According to r2SCAN, CoRh2Ni [I-4m2] (on the lattice of CoRh2Pt) has a minimum optical phonon frequency ω<sub>min</sub> at the Γ point (imaginary modes negative) of 136.4 cm-1.

At the PBEsol level, B2 Ga1 P2 Sb1 [P3m1, no. 156] shows a minimum optical phonon frequency ω<sub>min</sub> at the Γ point (imaginary modes negative) of 83.84 cm-1.